Simulation summary

| formula | space group | functional | net magnetization [T] |
|---|---|---|---|
| double perovskite La2FeCrO6 | #14 | r²SCAN+U | 0.19 |
| EuAgP4O12 | P21/c | DFT-r2SCAN | 0.30 |